[HSE] Mg5In2Sn2 in C2/m, (001) surface, 6.2 Å film: WF = 3.84 eV
[GGA-PBEsol] Zr2PtSi2Ge, (100) film, about 8 Å thick (on the ordered crystal's own axes), with Ti for the outermost Ge: WF = 4.05 eV
[HISS] hexagonal Ge3RuSr in P63/mmc, no. 194, (11-20) facet, 9.2 Å film: WF = 4.18 eV
[GGA-PBEsol] cubic AsBiPd in P213, no. 198, (001) facet, 6.3 Å film: WF = 4.33 eV
[HSE] orthorhombic CoPTi in Pnma, no. 62, (001) facet, 13.5 Å film: WF = 3.47 eV
[HISS] hexagonal MoN4WZn2 in P-6m2, no. 187, (11-20) facet, 7.2 Å film (remark: doubtful: the run may have ended in a false, metastable or unconverged electronic or spin state): WF = 3.97 eV
[optPBE-vdW] monoclinic AgAu5Pd6 in P2/m, no. 10, (001) facet, 20.6 Å film: WF = 5.48 eV
[r2SCAN+rVV10] Cr8Rh in I4/mmm, (101) surface, 5.4 Å film: WF = 4.25 eV